- Al-doped HfO2/SiO2 on Si(001), model's 13 Si atoms bonded to four O in the amorphous SiO2 on the channel's lower face in a stack: PBEsol on HSE06 geometries (remark: atoms' shifts narrowly missed their lab check; one small model of the interface; the frozen core made Si's shifts 12% too large in test molecules; includes this model's interface dipole) mean initial-state Si 2p binding-energy shift (relative to the mean line inside the Si) 1.70 eV, lowest initial-state Si 2p binding-energy shift (relative to the mean line inside the Si) 1.08 eV, highest initial-state Si 2p binding-energy shift (relative to the mean line inside the Si) 2.33 eV
- SiO2-on-silicon system with (111) substrate orientation, model's 36 Si atoms bonded to four O in the amorphous SiO2 in a stack: PBEsol on HSE06 geometries (remark: atoms' shifts narrowly missed their lab check; one small model of the interface; the frozen core made Si's shifts 12% too large in test molecules; includes this model's interface dipole) mean initial-state Si 2p binding-energy shift (relative to the mean line inside the Si) 1.25 eV, lowest initial-state Si 2p binding-energy shift (relative to the mean line inside the Si) 0.92 eV, highest initial-state Si 2p binding-energy shift (relative to the mean line inside the Si) 1.58 eV